Simulation summary

Q: What does DFT (PBE) give for a 2D sheet of ZnBi2Te4?
A: The IP is 5.08 eV.

Q: What does DFT (r2SCAN) give for W3MoSi8 [Cmmm] (-0.5% biaxial strain in the (100) plane)?
A: The d_max from W to its first coordination shell is 2.612 Å and the ε⊥ (normal to the (100) plane) is 0.168 %.

Q: What does DFT (r2SCAN) give for IrMoNi2Si4 [Pm] (remark: doubtful: it includes the strain energy of another functional's geometry)?
A: The heat of formation is -0.40 eV/atom.

Task: estimate the DFT (PBE) result for PbCdTe2 [I4/mcm].
Answer: heat of formation -0.29 eV/atom

Task: estimate the GFN1-xTB (tight binding) result for Ga2AlAs3 [Imm2] (+3% uniaxial strain along [010]).
Answer: volume per atom 23.5 A^3/atom

Task: estimate the SCAN result for CrO [P42/mmc].
Answer: highest spin magnetic moment among all atomic sites 3.352 μB

Task: estimate the HSEsol result for Sc2HfGeO7 [Cmc21].
Answer: calculated bandgap 3.34 eV

Q: What does PBE+D3(BJ) give for Al2B2Sb3P [P-6m2]?
A: The volume per atom is 20.2 A^3/atom.